With r²SCAN, we obtain for fluorine interstitial migration in Ta5N6 (space group P6_3/mcm, hexagonal) (F adjacent to 2 Ta and 4 N at the highest saddle of the three-dimensional diffusion path, with host Ta shifted out of lattice positions) (remark: the real crystal is probably full of vacancies, unlike this ideal one) a shortest fluorine-tantalum distance of 1.90 Å, a shortest fluorine-nitrogen distance of 2.19 Å and an off-centre distance of fluorine from the closest ideal tantalum site (vacated) of 0.34 Å.